First-principles data

With PET-MAD-S 1.6 (machine-learned potential), we obtain for TiPt3Si4 [Pm] a bulk modulus K of 152 GPa.

Calculations on TiTaCo6 [P4/mmm] (+2% uniaxial strain along [100]) with GGA-PBE yield an average DOS within approximately ±0.2 eV of the Fermi level of 1.068 states/eV per atom.

With GW (G0W0@LDA), we obtain for beta-GaN a calculated smallest direct gap of 3.037 eV. Experiment gives GaN (F-43m) a band gap of 3.3 eV (zincblende, 0 K, direct).

Calculations on tetragonal LaOCl [No. 129] ((001) in-plane biaxial strain of -1.5%) with CHGNet 0.3.0+D3(BJ) (machine-learned potential) yield a strain energy of 2.355 meV atom⁻¹ and a half-trace of the in-plane stress tensor (compression negative) of -1.387 GPa.